DFT results

When InRuF4 (P-43m, cubic) is calculated with LDA+U, the net spin moment is 0.58 μ_B/atom.
We ran RPBE on AuBiF4 (Cmmm) (remark: doubtful: it relaxed to a cell whose proportions differ from the given one's by over 8%) and found that its formation enthalpy is -1.64 eV atom⁻¹.